formula & system & theory & remark & thermochemical onset at 0 K [eV] \\
\hline
gas-phase dissociative ionization e⁻ + Ge(tBu)Cl3 → GeCl3 + tBu⁺ + 2 e⁻ & - & r2SCAN-D4//ωB97X-D3(BJ) & not checked against measurements & 9.54 \\
gas-phase dissociative ionization e⁻ + InH2(NEt2) → InH2 + NEt2⁺ (rearranged) + 2 e⁻ & - & ωB97M-V//ωB97X-D3(BJ) & not checked against measurements & 7.74 \\
dissociative ionization of gaseous SnF2Br into SnFBr + F⁺ + 2 e⁻ by electron impact & - & PBE0-D3(BJ)//ωB97X-D3(BJ) & not checked against measurements & 20.22 \\
electron-attachment-induced fragmentation of vapor-phase HfH2F2 into HfHF2⁻ and neutral H & - & PBE0-D3(BJ)//ωB97X-D3(BJ) & not checked against measurements & 2.50 \\
GeH(OH)⁺ formation from gas-phase GeH2(OH) (e⁻ + GeH2(OH) → GeH(OH)⁺ + H + 2e⁻) & - & r2SCAN-D4//ωB97X-D3(BJ) & not checked against measurements & 10.83 \\
gas-phase ion-pair formation e⁻ + GeH2(OH) → GeH2⁺ (as loosely held pieces) + OH⁻ + e⁻ & - & CCSD(T)//ωB97X-D3(BJ) & not checked against measurements & 10.26 \\
gas-phase dissociative ionization e⁻ + GaCl2(OiPr) → GaCl2 + OiPr⁺ (rearranged) + 2 e⁻ & - & PBE0-D3(BJ)//ωB97X-D3(BJ) & not checked against measurements & 9.18 \\
the gas-phase ion-pair formation e⁻ + GeF(NH2)2 → GeF(NH2)⁺ + NH2⁻ + e⁻ & - & ωB97M-V//ωB97X-D3(BJ) & not checked against measurements & 10.25 \\
electron-impact ion-pair formation from gas-phase GeCl2I2 giving GeClI2⁺ and Cl⁻ & - & ωB97M-V//ωB97X-D3(BJ) & not checked against measurements & 7.87 \\
the gas-phase dissociative ionization e⁻ + CH2OMe → OCH3⁺ (rearranged) + CH2 + 2 e⁻ & parent molecule: methoxymethyl radical & B2GP-PLYP-D3(BJ)//ωB97X-D3(BJ) & not checked against measurements & 11.30 \\
gas-phase DEA channel CF3OCF=CF2 + e⁻ → CF3OCFCF⁻ + F & parent molecule: perfluoro(methyl vinyl ether) & B2GP-PLYP-D3(BJ)//ωB97X-D3(BJ) & not checked against measurements & 2.78 \\
gas-phase dissociative electron attachment e⁻ + ZrCp2Cl → ZrCp2 + Cl⁻ & - & r2SCAN-D4//ωB97X-D3(BJ) & not checked against measurements & 1.64 \\
gas-phase dissociative ionization e⁻ + Mg(vinyl)2 → Mg(vinyl)⁺ + C2H3 + 2 e⁻ & - & r2SCAN-D4//ωB97X-D3(BJ) & not checked against measurements & 9.56 \\
gas-phase DEA channel C2F5Br + e⁻ → CF2Br⁻ + CF3 & parent molecule: bromopentafluoroethane & r2SCAN-D4//ωB97X-D3(BJ) & not checked against measurements & 1.44 \\
gas-phase dissociative electron attachment e⁻ + Zn(iPr)2 → Zn(iPr)⁻ + iPr & - & CCSD(T)//ωB97X-D3(BJ) & not checked against measurements & 1.85 \\
gas-phase dissociative ionization e⁻ + Cu(nacnac)(CO) → Cu(CO) + nacnac⁺ (rearranged) + 2 e⁻ & nacnac: N,N'-dimethyl-2,4-pentanediiminato & r2SCAN-D4//ωB97X-D3(BJ) & not checked against measurements & 9.14 \\
gas-phase ion-pair formation e⁻ + nOctSH → CH3CH2CH2CH2CH2CH2CH2CH2S⁺ (rearranged) + H⁻ + e⁻ & parent molecule: 1-octanethiol & B2GP-PLYP-D3(BJ)//ωB97X-D3(BJ) & not checked against measurements & 9.57 \\
gas-phase dissociative ionization e⁻ + ZnMe(CH2SiMe3) → ZnMe⁺ + CH2SiMe3 + 2 e⁻ & - & r2SCAN-D4//ωB97X-D3(BJ) & not checked against measurements & 10.43 \\
gas-phase dissociative ionization e⁻ + NsBu2 → CH3CH2CH(CH3)N + CH3CHCH2CH3⁺ + 2 e⁻ & parent molecule: di-sec-butylaminyl radical & ωB97M-V//ωB97X-D3(BJ) & not checked against measurements & 10.26 \\
gas-phase dissociative electron attachment e⁻ + TaMeCl3 → TaMeCl2⁻ + Cl & - & ωB97M-V//ωB97X-D3(BJ) & not checked against measurements; a ground state's spin is unsure & 3.50 \\
electron-attachment-induced fragmentation of vapor-phase PCl5 into PCl4⁻ and neutral Cl & - & B2GP-PLYP-D3(BJ)//ωB97X-D3(BJ) & not checked against measurements & -1.38 \\
gas-phase DEA reaction NbCl5 + e⁻ → NbCl4 + Cl⁻ & - & CCSD(T)//ωB97X-D3(BJ) & not checked against measurements & -0.64 \\
gas-phase DEA channel Al(SiH3)2 + e⁻ → Al(SiH3)⁻ + SiH3 & - & CCSD(T)//ωB97X-D3(BJ) & not checked against measurements & 0.92 \\
gas-phase DEA reaction BCl2(AsH3) + e⁻ → BCl(AsH3) + Cl⁻ & - & PBE0-D3(BJ)//ωB97X-D3(BJ) & not checked against measurements; a ligand is only loosely held, with no true bond & 0.72 \\